YTaN2O (Pmc21), (010) surface, 10.9 Å film / HSE06 / surface energy γ: 1.1 J/m^2